DFT results

According to r2SCAN+rVV10, a single Si adatom on bare NiAl(110) (remark: not checked against measurements) has an E_ads (vs. isolated atom, negative = bound) of -4.559 eV.

According to rev-vdW-DF2, AlH(CH3)2* → Al(CH3)2* + H* on Cl-precovered, Al-terminated RuAl(100) (5.6 Cl/nm²) (A = 1.07 nm²) (remark: this method missed its lab check on clean surfaces' barriers; the barrier may be too high, as the path starts above the reactants' lowest state; the search may have missed a lower arrangement of the layer) has a forward barrier Ea,fwd, referenced to the adsorbed reactant of 0.91 eV, a reverse barrier height, Eb,rev, from products at infinite separation on the surface of 0.97 eV, a transition-state energy referenced to the vapour-phase reactant of -1.42 eV and a transition-state destabilization relative to the clean surface, both energies referenced to the gas (positive = less stable) of -0.51 eV.

At the LC-ωPBE-D3(BJ)/SMD//B3LYP-D4 level, the two-HF pathway for Si–O cleavage in the Si(OSiH3)(OH)F-OSiH3 model of SiO2 in aqueous solution (3 additional explicit water molecules, 1 M preassociated etchant, associative pathway) (remark: this method missed its lab check; the change with temperature is unreliable) shows a log10 of the per-bond transition state theory rate in s⁻¹ at 80 °C with 1 M preformed etchant complex of 3.2.

At the HSE06//r2SCAN+rVV10 level, Ge(100)-(2×1), with one Cl on each dimer atom, after replacing 0.8 Cl per nm² by F (1.28 nm² cell) (remark: r2SCAN+rVV10 missed its lab check on level shifts) shows a valence band maximum of the slab's upper half relative to vacuum of -6.74 eV and an E_LUMO − E_vac for the upper half of the slab of -5.01 eV.

At the HISS level, the vacancy-Y pair (V_{O}–Y_{Hf}) in monoclinic hafnium dioxide (3-fold Hf-coordinated O site, mean distance 2.08 Å, total magnetic moment 0 μB for q = -1 and 1 μB for q = -2) (remark: the pair isn't bound at some charges; the host also self-traps holes; such values missed their lab check) shows a full width at half maximum of the emission band at 0 K for hole capture at charge -2 of 0.50 eV.

At the r2SCAN level, In at the Σ7 (0001) twist grain boundary in hcp Ru (most stable site, one solute atom per 1.33 nm²) shows a smallest In-Ru spacing around the In solute of 2.65 Å, a Bader charge on the In solute atom of 0.55 e and a volume of the Voronoi polyhedron around the In solute of 15.2 Å^3.

According to DD-PBE0 on r2SCAN geometries, an extra Ge atom in amorphous SiOₓ with x = 1.5 (charge 0, mean over cells' lowest sites) (remark: not checked against measurements; the glass is a bond-switching model) has a solution energy relative to a free Ge atom of -1.52 eV.

According to r2SCAN, Ir diffusing by the vacancy mechanism in molybdenum [Im-3m, cubic] (occupying the Mo lattice site, associated with a missing Mo atom) (remark: this method missed its lab check on differences between solutes) has a diffusion activation energy at the equilibrium vacancy concentration of 3.79 eV and a diffusion activation energy at constant vacancy concentration of 0.68 eV.